Simulation summary

r²SCAN predicts that PdNi3 (C2/m) (spins ferromagnetic) has a density of states N(E) averaged over approximately E_F ± 0.2 eV of 0.819 states/eV per atom, a mean magnitude of the group velocity on the Fermi surface of 3.608 10⁵ m/s, a spin polarization around the Fermi energy of -65.66 % and a maximum local spin moment of 0.925 Bohr magnetons.
mBEEF gives HfTe2 (P63mc) a density of states N(E) averaged over approximately E_F ± 0.2 eV of 0.213 states/eV per atom.
DFT-LDA predicts that RhCu₆Pt (P-6m2) has a density of states N(E) averaged over approximately E_F ± 0.2 eV of 0.600 states/eV per atom.
r²SCAN gives Ag₃BiSe₄ (P-43m) a density of states N(E) averaged over approximately E_F ± 0.2 eV of 0.557 states/eV per atom, a polycrystalline shear modulus in the Voigt-Reuss-Hill approximation of 8.94 GPa, a VRH Young's modulus of 25.33 GPa, an elastic stiffness constant C11 of 56.82 GPa, an elastic stiffness constant C12 of 46.94 GPa and an elastic stiffness constant C44 of 13.30 GPa.